* triclinic RuC$_4$O$_4$F$_6$ (P-1, triclinic): r2SCAN+rVV10 heat of formation -1.44 eV atom⁻¹
* chalcopyrite-type zinc germanium phosphide: r2SCAN+rVV10 total magnetic moment per atom 0.00 Bohr magnetons per atom